decomposition of the RhO adsorbate to Rh and O adatoms on rhodium (111) by rev-vdW-DF2 => Rh–O distance in the transition state, breaking bond 2.31 Å, absolute value of the transition-state imaginary frequency, frozen slab 198 cm^-1, net Bader charge of the adsorbate at the transition state -0.58 e, ZPE correction to E_a,fwd -0.02 eV